First-principles data

Crystal  System  Method  Remark  Result
amorphous HfO2 between TiN(001) electrodes  Ti on Hf's site (2.1 Å into the amorphous HfO2 from the electrode's outer plane; nearest its centre are Ti at 0.0 Å, O at 1.9 Å and N at 2.0 Å) in a stack  PBEsol on r2SCAN geometries  atoms' shifts narrowly missed their lab check; one small model of the interface; the stack has a lower, rebuilt form  defect-induced Ti 2p BE shift without final-state effects (mean of 2 atoms 3.0 Å from the defect center) 0.03 eV; defect-induced initial-state Ti 2p CLS of a single atom at 3.3 Å from the centre of the defect 0.01 eV; defect-induced Hf 4f BE shift without final-state effects (mean of 2 atoms 3.3 Å from the defect center) -0.07 eV; defect-induced initial-state N 1s CLS of a single atom at 3.5 Å from the centre of the defect -0.02 eV; defect-induced initial-state N 1s CLS of a single atom at 3.6 Å from the centre of the defect -0.03 eV; defect-induced initial-state Hf 4f CLS of a single atom at 3.6 Å from the centre of the defect -0.13 eV
bare InP(110)  etch step *In + *PH2 + HF(g) → *In-F + PH3(g) (HF turning PH2 into PH3; once the site has reacted with 2 HF), 1.47 nm² cell  rev-vdW-DF2//r2SCAN+rVV10  not checked against measurements; a better way to the gas may need less  desorption energy of the gas-phase product 1.06 eV